Simulation summary

SCAN+rVV10 gives Sr2IrCu [R3m] a formation energy of -0.19 eV/atom. MEAM (force field) gives B19 VPt [Pmma] (+4.5% uniaxial strain along [001], other dimensions held) (remark: without LO-TO splitting) a top zone-centre optical mode of 277 cm⁻¹. PET-OMAD-S (machine-learned potential) predicts that ZrCuSiP [P4/nmm] has an average volume per atom of 14.8 Å3/atom. AM05+SOC predicts that Ta2VMo [Fm-3m] has a density of states within about 0.2 eV of the Fermi energy of 1.294 states/eV per atom. HSE06 gives ScZrSi2P2 [P4mm] (on the lattice of ScZrSi2As2) a minimum optical phonon frequency ω_min at the Γ point (imaginary modes negative) of 68.51 cm⁻¹. r2SCAN predicts that KMgSb [P4/nmm] (on the lattice of KCdSb) has a calculated smallest direct gap of 1.747 eV. HSE06 gives CuSc3N2S2 [P-4m2] a calculated energy gap of 2.27 eV. r2SCAN predicts that GaBP2 [R3m] (+1% biaxial strain in the (0001) plane) (remark: without LO-TO splitting) has a top zone-centre optical mode of 728 cm⁻¹.